Calculated properties

| Crystal | System | Method | Remark | Result |
|---|---|---|---|---|
| bare Co(0001) | surface Co atom (bonded to 9 Co, and to Cl of the adsorbate; level with the adsorbate-free surface's top heavy atom; one of 3 alike) beside reacted MoO2Cl2 (split into ClMoO2 (on Co) and Cl (on Co)), coverage 1.19 per nm² | PBEsol ΔSCF on r²SCAN+rVV10 geometries | its lab check passed, but had no case like this; other products may be lower; about the mean of a spin-split line | Co 2p3/2 CLS relative to the substrate component -0.21 eV |
| clean CoSi2(111) surface with Si–Co–Si trilayer termination | surface Co atom (bonded to 7 Si, and to C of the adsorbate; 0.3 Å below the adsorbate-free surface's top heavy atom) beside intact adsorbed W(CO)6, coverage 0.91 per nm² | PBEsol ΔSCF on r²SCAN+rVV10 geometries | its lab check passed, but had no case like this; partly dissociated, with a bond stretched by over 18%; at best metastable, as a reacted form is lower | Co 2p3/2 CLS relative to the substrate component 0.49 eV |
| amorphous Al2O3 surface at a coverage of 7.2 OH per nm² | Co atom (bonded to 7 C) of intact adsorbed CoCp(CO)2, coverage 0.90 per nm² | PBEsol ΔSCF on r²SCAN+rVV10 geometries | not checked against measurements; one small patch, and a learned potential made the glass; the surface is metastable, as it has a lower form; less sure for a transition metal in a compound | core-level Co 2p3/2 binding-energy shift (relative to Co bonded to 7 C in gaseous CoCp(CO)2) 0.07 eV |
| bare Si(100), with buckled dimers (p(2×2)) | Co atom (bonded to 6 C, and to Si of the surface) of intact adsorbed CoCp(CO)2, coverage 0.85 per nm² | HSE06 ΔSCF on r²SCAN+rVV10 geometries | not checked against measurements; partly dissociated, with a bond stretched by over 18%; less sure, as electrons probably drifted into a level that the hole pulls down; less sure for a transition metal in a compound | core-level Co 2p3/2 binding-energy shift (relative to Co bonded to 7 C in gaseous CoCp(CO)2) -0.25 eV |